Simulation summary

| crystal | space group | system | functional | result |
|---|---|---|---|---|
| orthorhombic NiAsTe | Pmn2_1, #31 | - | DFT (r2SCAN) | mean atomic volume 19.4 Å³ per atom |
| trigonal KPuTiO6 | P-31c, #163 | - | r2SCAN+U | shortest Ti–O bond length 1.97 Å; shortest Pu–O bond length 2.00 Å; shortest K–O bond length 2.75 Å |
| trigonal HgSbP | P3m1, #156 | Sb-121 Mossbauer data | r2SCAN+rVV10 | Sb isomer shift relative to InSb -2.98 mm/s; quadrupolar coupling constant at the Sb nucleus 2.23 mm/s; EFG tensor eigenvalue Vzz for Sb -5.08 ×10²¹ V/m²; EFG asymmetry (Sb) 0.00 |
| tetragonal Sc5Ru4Cu | P4/mmm, #123 | - | DFT (r2SCAN) | interband contribution to ε2 at 3 eV 13; interband contribution to ε2 at 5 eV 12 |